Computed values

We ran HISS+SOC on a (0001)-oriented surface of rhombohedral Ti₂TaMo₂ (R3̄m) (4.6 Å film) and found that its density of states within about 0.2 eV of the Fermi energy is 0.865 states/eV per atom.
We ran hybrid DFT (HSE06) on a (110)-oriented surface of tetragonal La₄AgIn (P4/mmm) (11.1 Å film) and found that its density of states within about 0.2 eV of the Fermi energy is 0.874 states/eV per atom.